Simulation summary

Within N12, substitutional S on the Te site in rock-salt gallium monotelluride (1/27 substitution) (remark: doubtful) is found to have a substitution energy of -0.20 eV. Substitutional Re on the Mg site in B1 magnesium monoxide (1/27 substitution) was studied in BEEF-vdW (remark: doubtful: it includes the strain energy of another functional's geometry), where its substitution energy equals 8.00 eV. Within r2SCAN, substitutional Pb on the Ge site in FeAl6Ge2 (P31m) (1/12 substitution) is found to have a substitution energy of 0.94 eV. Substitutional C on the S site in Zr2PS2 (R-3m) (1/14 substitution) was studied in r2SCAN+D3(BJ), where its substitution energy equals 3.74 eV. Substitutional Zr on the Sn site in copper zinc tin selenide (I-42m) (1/5 substitution) was studied in r2SCAN, where its substitution energy equals -2.39 eV. Within PBEsol, substitutional Br on the S site (next to 4 Sn and 2 Sr) in SrSnS2 (Pmc21) (1/16 substitution) (remark: doubtful) is found to have a substitution energy of 0.31 eV. P substituting for Zn in kesterite Cu2ZnGeS4 (I-4) (1 in 5) was studied in r2SCAN, where its substitution energy equals 3.94 eV. Within PBEsol, substitutional In on the Bi site in BaPd4Bi2 (P42/mnm) (1/8 substitution) is found to have a substitution energy of -0.18 eV. Within rVV10, substitutional I on the S site (site 1 of 5) in Hf3Ta2S5Se5 (P3m1) (1/15 substitution) is found to have a substitution energy of 0.40 eV. Substitutional Na on the Ca site in ordered Sr0.5Ca0.5Si2 (P-3m1) (1/4 substitution) was studied in r2SCAN-L, where its substitution energy equals 1.17 eV. Substitutional Te on the Cu site in orthorhombic copper metagermanate (1/8 substitution) was studied in BEEF-vdW (remark: not the ground state; doubtful: it includes the strain energy of another functional's geometry), where its substitution energy equals 0.75 eV. Within r2SCAN, substitutional Sn on the Ti site (site 4 of 4) in HfZr2Ti5N4 (Pmm2) (1/15 substitution) is found to have a substitution energy of 3.46 eV. Substitutional Pb on the Ge site in stannite copper cadmium germanium selenide (I-42m) (1/8 substitution) was studied in PBEsol, where its substitution energy equals 0.58 eV. Substitutional Li on the Zn site in ordered Mg2.5Zn0.5Ga (P63/mmc) (1/6 substitution) was studied in MACE-MPA-0 (machine-learned potential), where its substitution energy equals 0.06 eV. Within rVV10, Ta substituting for Mo (next to 4 S and 2 Se) in MoVS3Se (P1) (1 in 4) is found to have a substitution energy of -0.45 eV. Substitutional Sc on the Mg site (site 3 of 3) in Mg5P8 (C2/m) (1/10 substitution) was studied in PET-MAD-S 1.6 (machine-learned potential), where its substitution energy equals -1.78 eV.